1. ZrTi2H4 (space group Fd-3m), r2SCAN lattice parameters and atomic positions: PBEsol + Boltzmann transport with a constant mean free path (remark: the same calculation in r2SCAN missed its lab check; its Fermi surface is small, so slight doping could change this greatly) low-field Hall coefficient R_0 at T = 295 K 3.28 ×10⁻¹⁰ m³/C